Formula  Case  Theory  Remark  Harmonic frequency ω [cm^-1]
hydroxylated m-HfO2(001) with 7.6 bridging OH/nm²  band of the bend of OH bonded to two Hf and Mo (mixed with the bend of OH bonded to two Hf; the higher in wavenumber of 2 such; one mode per cell) at the reacting site after the step O-H* + MoO2Cl2 → O-MoO2Cl* + HCl, cell covering 1.1 square nanometres  rev-vdW-DF2  such values missed their lab check in r2SCAN+rVV10; the product may have lower forms  778